AM05 gives AuAl (space group Pnma) an average DOS within approximately ±0.4 eV of the Fermi level of 0.236 states/eV per atom.

hybrid DFT (HSE06) gives the (1 1 0) face of Y₈FeGa₂ (space group C2/m, #12) (4.8 Å film) a calculated band-gap energy of 0.00 eV.